{"formula": "Hf2Mn2N", "sg": "Cmmm", "case": "on the lattice of Hf2Ti2N", "xc": "r²SCAN", "net magnetization [μ_B/atom]": 1.29}
{"formula": "CuAs2O6", "sg": "P-1", "case": "-2.4% uniaxial strain along [010]", "xc": "LMBJ", "net magnetization [μ_B/atom]": 0.11}
{"formula": "NiCuAl2", "sg": "Imm2", "xc": "MS-PBEl", "electronic density of states near the Fermi level (within about 0.2 eV) [states/eV per atom]": 0.390, "mean carrier speed at the Fermi energy [10⁵ m/s]": 6.543}
{"formula": "TiMoS2Te2", "sg": "P-6m2", "case": "cell parameters taken from HfMoS2Te2", "xc": "rev-vdW-DF2", "remark": "doubtful: a control may not isolate what it is meant to, or may not be quite as described", "arithmetic mean of the Voigt and Reuss shear moduli [GPa]": 17.88, "E_VRH [GPa]": 44.15, "elastic stiffness coefficient c11 [GPa]": 108.0, "elastic stiffness coefficient c12 [GPa]": 27.11, "elastic stiffness coefficient c13 [GPa]": 8.30, "elastic stiffness coefficient c33 [GPa]": 21.87}